Formula; Symmetry; Theory; Result
LiRbTe2; P63/mmc; GGA-PBE; formation energy -0.67 eV per atom
ScCu2GaO4; P312; GGA-PBEsol; "unit-cell edge length a 5.357 Å; unit-cell edge length c 11.39 Å; density ρ 5.382 g/cm^3; average nearest-neighbor distance 1.886 Å"
MnRbCs2F5; P4/mbm; PBE+U; maximum site-projected spin moment 4.610 μB
t-ZrO2; -; GGA-PBE; lowest zone-center optical phonon frequency (negative if imaginary) 72.86 1/cm